First-principles data

At the r2SCAN level, S replacing O (next to 2 Ca and 4 Sr) in Sr3CaO4 (Cmmm) (1 in every 16 substituted) shows a calculated maximum bandgap in the neighbourhood of the Fermi energy of 3.626 eV and a calculated energy of the lowest unoccupied state relative to the highest occupied state of 3.626 eV. According to r2SCAN, LaNi4In6 (I-42m) has an a-axis lattice constant of 6.724 Å, a unit-cell edge length c of 9.520 Å, a mass density of 8.199 g cm⁻³, an average nearest-neighbour interatomic distance of 2.642 Å and a shortest interatomic contact of 2.570 Å. At the r2SCAN level, In4HfSn2O12 (P1) shows a median optical transition energy of 9.044 eV and an E_mix (ref. In4Sn3O12 and In4Hf3O12, both P1) of -6.552 meV per atom. At the LDA level, the CaGa4(100) surface (I4/mmm) (10.8 Å slab) (remark: doubtful: it includes the strain energy of another functional's geometry) shows a surface energy per unit area of 0.85 J m-2. According to PET-MAD-S 1.6 (machine-learned potential), LaAu (Pnma) has a ΔHf of -0.88 eV/atom. According to HSE06, the Nb4AlC2P(11-20) surface (P-6m2) (4.8 Å slab) has a calculated energy band gap of 0.00 eV. At the PBEsol level, the Co3Si(100) surface (Pmmn) (4.0 Å slab) shows an electronic DOS in a window of about ±0.2 eV centered on the Fermi energy of 1.194 states/eV per atom, a spin polarization around the Fermi energy of -60.56 % and a maximum local spin moment of 1.412 μB. According to r2SCAN, Hf4AgAu3Cu16 (P-43m) has a mass density of 12.34 g cm⁻³, an average nearest-neighbour interatomic distance of 2.569 Å, an a-axis lattice constant of 6.890 Å, an average nearest-neighbor distance around Au (CN = 16) of 2.888 Å and an average nearest-neighbor distance around Ag (CN = 16) of 2.888 Å. At the r2SCAN level, Na replacing Pb (site 3 of 3) in Pb5Sn3Te8 (Cmmm) (1 in every 10 substituted) (remark: doubtful: the cells may differ in a second way, such as a distortion that only some of them made, so their differences needn't come from the stated change) shows a substitutional energy of -0.79 eV. According to HSE12s, Nb4AlC2As (P-6m2) has an electronic DOS in a window of about ±0.2 eV centered on the Fermi energy of 0.318 states/eV per atom. According to PET-MAD-S 1.6 (machine-learned potential), a neutral Hf vacancy (site 3 of 3) in Hf6VC7 (C2/m) (42-atom cell, from the pure elements) has a formation energy of 8.50 eV. At the WC level, P replacing Te (site 2 of 3) in Sc5Te8 (C2/m) (1 in every 16 substituted) shows an electronic DOS in a window of about ±0.4 eV centered on the Fermi energy of 0.382 states/eV per atom. At the r2SCAN level, a neutral vacancy on the Ge sublattice in LaPdZnGe2 (I-4m2) (calculated in a cell of 25 atoms) shows a mean outward NN displacement Δr around the defect of -0.246 Å and a largest host-atom relaxation distance of 0.390 Å. At the PBEsol+SOC level, CrCoNiPt (Pmmm) (remark: doubtful) shows an electronic DOS in a window of about ±0.4 eV centered on the Fermi energy of 1.366 states/eV per atom, a maximum local spin moment of 1.940 μB and a maximum absolute site-resolved orbital moment m_orb of 0.029 μB. According to rVV10, a two-dimensional (2D) nanosheet of o-silicon diphosphide (Pnma) (2-layer slab) has a reciprocal of the direction-averaged inverse hole effective mass of 2.744 mₑ. According to BLYP, a neutral vacancy on the Zn sublattice (site 3 of 4) in Mg3Zn4S7 (Cm) (calculated in a cell of 42 atoms) (remark: doubtful: the moment doesn't fit the electron count, so bands are partly filled on this k-mesh) has a net spin magnetisation per cell of 1.836 μB and a maximum local spin moment of 0.203 μB. According to r2SCAN+SOC, a neutral vacancy on the Pd sublattice in SrPdIn (P-6m2) (36-atom simulation cell, with respect to the elemental phases) (remark: doubtful: it includes the strain energy of another functional's geometry) has a formation energy of 1.33 eV. According to DD-PBE0, Ag replacing Be in zinc blende beryllium selenide (F-43m) (1 in every 27 substituted) (remark: doubtful) has a net spin magnetisation per cell of 1 μB. At the PBEsol level, Ti2AgCu3 (P3m1) shows a volume per atom of 14.0 Å^3/atom. According to r2SCAN, Sc4AsSbBi2 (P2/m) has an a-axis lattice constant of 7.152 Å, a b-axis length of 4.112 Å and a unit-cell edge length c of 7.192 Å. According to vdW-DF-C09, the RuIr2Si2(10-11) surface (P-3m1) (11.4 Å slab) has a workfunction of 4.80 eV. According to PBEsol, Al substituting for Co (site 3 of 4) in Co4Ni3Cu3 (P3m1) (8.33% Al) has an a-axis lattice constant of 2.468 Å, a unit-cell edge length c of 20.36 Å, a ⟨d⟩ from the doped site to its 12 NNs of 2.467 Å and a ΔV/V (per-atom volumes) of 0.566 %. According to r2SCAN, Ga replacing W in HfWSi (Pnma) (1 in every 8 substituted) has a substitutional energy of 1.19 eV. According to CAM-B3LYP, a neutral vacancy on the Se sublattice (site 4 of 4) in pseudo-hollandite TlCr5Se8 (calculated in a cell of 28 atoms) has a calculated maximum bandgap in the neighbourhood of the Fermi energy of 2.783 eV, a calculated energy of the lowest unoccupied state relative to the highest occupied state of 2.783 eV, a net spin magnetisation per cell of 32 μB and a maximum local spin moment of 3.623 μB. According to HSE06, the Pd4Au3(010) surface (Immm) (9.9 Å slab) (remark: doubtful: it includes the strain energy of another functional's geometry) has a surface energy per unit area of 1.35 J m-2. According to r2SCAN, the MgCd2HgTe4(11-20) surface (R3m) (9.2 Å slab) has a surface energy per unit area of 0.26 J m-2. According to LDA, Ag replacing Ru in YRuIrB2 (I-4m2) (1 in every 5 substituted) (remark: doubtful: it includes the strain energy of another functional's geometry) has a substitutional energy of 1.86 eV. According to HSE06, Al substituting for Zn (site 2 of 3) in Mg2Zn5O7 (R-3m) (6.67% Al) has a calculated maximum bandgap in the neighbourhood of the Fermi energy of 3.213 eV and a calculated energy of the lowest unoccupied state relative to the highest occupied state of 0.000 eV. At the PBEsol level, a neutral Cu interstitial in CuAsSe (Pnma) (calculated in a cell of 24 atoms) shows an electronic DOS in a window of about ±0.4 eV centered on the Fermi energy of 0.182 states/eV per atom. At the r2SCAN+SOC level, the TiRuP(10-10) surface (P-62m) (21.5 Å slab) (remark: doubtful: it includes the strain energy of another functional's geometry) shows a surface energy per unit area of 2.49 J m-2. According to r2SCAN, BaTa3NbO6 (Pmmm) has an electronic DOS in a window of about ±0.4 eV centered on the Fermi energy of 0.193 states/eV per atom and an E_mix (ref. BaNb4O6 and BaTa4O6, both P4/mmm) of -4.110 meV per atom. At the PBEsol level, a slab model of the (001) surface of Fe2Pt (roughly 11 Å in thickness, outermost Fe sites occupied by Cu) shows a magnetic moment of 1.55 μB/atom.